{"formula": "Ge1 Ni1 O3", "sg": "R-3, No. 148", "xc": "r²SCAN", "atomic volume [Å^3/atom]": 9.6}
{"formula": "As1 B1 (10-10) surface", "sg": "P6_3mc, No. 186", "xc": "r²SCAN", "surface energy per unit area [J m-2]": 1.63}
{"formula": "B1 C1 Ni1 Sm1 (111) surface", "sg": "P4/nmm, No. 129", "case": "no spin", "xc": "r²SCAN", "surface energy per unit area [J m-2]": 1.46}
{"formula": "CsCl-type ZrZn", "xc": "r²SCAN", "formation energy from the elements [eV/atom]": -0.33}